Computed values

We ran harmonic transition-state theory on rev-vdW-DF2 on the elementary step AlH(CH₃)₂* → AlH(CH₃)* + CH₃* on RuAl(110) with mixed Al/Ru termination (remark: this method missed its lab check on barriers; it probably has a faster way to split; the saddle is mainly another motion than the bond's breaking) and found that its 200 °C forward rate constant, log10(k/s⁻¹) is 12.1, its 300 °C forward rate constant, log10(k/s⁻¹) is 12.2, its 400 °C forward rate constant, log10(k/s⁻¹) is 12.3, its common logarithm of the rate constant of the back reaction in s⁻¹ per site, at 300 °C and unit coverages is 8.3 and its reactive sticking coefficient at 300 °C (log10) is 0.0.

When Sn on the Ni site at the coincidence interface between NiAl(110) and O-terminated α-quartz SiO₂(0001) (solute occupying an Ni site 0.9 Å from the interface plane, one per 1.74 nm², surface cells matched 15:8, rotated by 30°, SiO₂ strained 2.9% and 0.8%) is calculated with r²SCAN (remark: not checked against measurements; an idealized interface, with no sites tried inside the SiO2; the partner has distorted), the solute segregation energy, referenced to a substitutional site in bulk NiAl (negative values favour segregation) is -3.44 eV.

We ran r²SCAN on Se-doped GaSb (F-43m, 6.25% of Sb sites substituted, 1.1×10²¹ cm⁻³) (non-SOC calculation, ordered array of charge-neutral dopants, undoped r2SCAN+rVV10 cell parameters) (remark: the same calculation in HSE06 missed its lab check) and found that its calculated shift in band-gap energy when the undoped host is given as many electrons, balanced by a uniform positive background charge is 0.000 eV.

When one impact of a neutral 25 eV Ar atom on bare non-crystalline InGaZnO₄ (incidence angle 0° from the normal, aiming point displaced 0.1 Å from the centre of the widest gap between the outermost atoms, closest approach of the incident line 1.13 Å to O 1.8 Å down and 1.83 Å to Zn 2.4 Å down from the top, substrate temperature 0 K, depths taken below the uppermost host atom, with negative values above it) is calculated with r2SCAN molecular dynamics (remark: the total energy wasn't well conserved; one trajectory, not a mean; a learned potential made the glass), the potential energy change ΔV at 1.2 fs along the trajectory is -0.02 eV, the potential energy change ΔV at 7.1 fs along the trajectory is 0.13 eV, the potential energy change ΔV at 13.1 fs along the trajectory is 1.31 eV, the potential energy change ΔV at 19.4 fs along the trajectory is 4.80 eV, the potential energy change ΔV at 26.6 fs along the trajectory is 5.10 eV and the potential energy change ΔV at 34.2 fs along the trajectory is 5.81 eV.

When the (Zn_Al–Hᵢ) defect complex in corundum (Al₂O₃) (spin state with total moment 2 μB for defect charge +2 and 1 μB for defect charge +1) is calculated with HISS (remark: it has rearranged away from the named sites; from an extrapolated curve; such values missed their lab check), the Franck–Condon shift dFC in charge state +2, from the geometry of charge state +1 is 1.76 eV.

When the (Ca_Hf–Sn_Hf) defect complex in monoclinic HfO₂ (charge -1, spin 1/2, about C1 symmetry, nucleus: O with 3 Hf at 2.05 to 2.13 Å, 4.93 Å from the atom with the most spin) is calculated with DD-PBE0 on HSE06 geometries (remark: this charge is never the stable one; the sign means little, as η is near 1), the oxygen-17 quadrupole coupling constant (QCC) is -0.67 MHz.

When the (As_Ga–Ga_As) defect complex in cubic GaAs (charge -1, spin 1/2, about C3v symmetry, nucleus: Ga with 4 As at 2.45 to 2.46 Å, 9.32 Å from the atom with the most spin) is calculated with PBEsol on HSE06 geometries (remark: this charge is never the stable one), the net spin within the atom's Voronoi cell is 0.003 electrons.

When an In atom (bonded to 6 O; 3.83 Å from the defect) at interstitial H (charge -1; as a hydroxyl; nearest metals In at 2.4 Å, In at 2.5 Å, Zn at 2.6 Å, In at 2.7 Å and In at 2.8 Å) in amorphous In-Zn-O with In:Zn = 2:1 is calculated with r²SCAN (remark: not checked against measurements; a learned potential made the glass; it may ionize in a larger cell; metals trap two of the electrons, and in HSE06 such forms are almost never as stable as charge +1; includes a lasting rearrangement of the glass; without the cell's charged background, about 0.2 eV higher per unit of positive charge; with the core hole its sign may differ), the initial-state In 1s core-level binding energy shift relative to the In average in the defect-free film is -0.23 eV and the initial-state In 1s core-level binding energy shift relative to the same atom in the defect-free structure is 0.04 eV.